Computed values

Crystal & System & Method & Remark & Isotropic component of the boron-11 hyperfine interaction [MHz] & Axial part b of the boron-11 hyperfine tensor (where A∥ = a + 2b) [MHz] \\
\hline
c-boron nitride & (V$_{N}$–C$_{N}$) defect complex, charge +1, spin 1/2, about Cs symmetry, nucleus: B with 3 N at 1.48 to 1.49 Å, 2.92 Å from the atom with the most spin, mean of 2 alike & HSE06 & in a test radical the isotropic part was over 25% off the all-electron value & 15.6 & 10.4 \\